Computed values

formula & system & functional & remark & ionic polarization from formal charges [μC/cm²] \\
\hline
perovskite polymorph of SrTiO$_{3}$ & (110) film at +2% biaxial strain, space group Cc, pseudocubic axes a ≤ b & DFT (PBEsol) & not checked against measurements; the cell is polar, so this may be a frozen ferroelectric's response; omits the quantum motion that keeps real SrTiO3 non-polar & 23.7 \\
rutile TiO$_{2}$ with 1 Mg_Ti and 1 V_O per 8-f.u. cell & lowest-energy arrangement considered, (101) film with in-plane lattice parameters fixed to those of MoO$_{2}$, SG P1, axes as in ideal rutile & r2SCAN+rVV10 & not checked against measurements; for one orientation of the dopants; the cell is polar, so this may be a frozen ferroelectric's response; undoped rutile TiO2 comes out much too soft; includes local shifts around the defects & 12.1 \\